Computed values

Crystal & System & Theory & Remark & Result \\
\hline
(111) surface of silicon with one H atop every top-layer Si atom & etch step (*Si)2SiCl2 + HCl(g) → (*Si)SiCl3 + *SiH (HCl breaking the Si-Si back bond; once the site has reacted with 1 HCl), 1.15 nm² cell & HSE06-D3(BJ)//r2SCAN+rVV10 & r2SCAN+rVV10 missed its lab check on barriers & activation energy from the adsorbed state 1.88 eV; transition-state energy relative to the separated reactants 1.63 eV; activation barrier in the reverse direction 1.99 eV \\
methylated amorphous SiO2 (a model of SiOCH), with 2.8 Si-CH3 and 1.4 OH per nm² & reaction O-H* + Ru(cymene)(chd) → O-Ru(chd)(cymene·H)* (Ru(cymene)(chd) = (1,3-cyclohexadiene)(p-cymene)ruthenium), 1.45 nm² cell & r2SCAN+rVV10 & this method missed its lab check on barriers; a lower path may exist; one patch of a glass that a learned potential made; the slab may have a lower form & activation barrier from the adsorbed state 1.65 eV; transition-state energy relative to the separated reactants 0.72 eV \\